DFT results

According to r2SCAN, ordered Sn0.1Ge0.9 (space group P-1) has an E_form of 0.01 eV/atom.
At the r2SCAN level, PbAl2O4 (space group Ama2) shows an E_form of -2.70 eV/atom.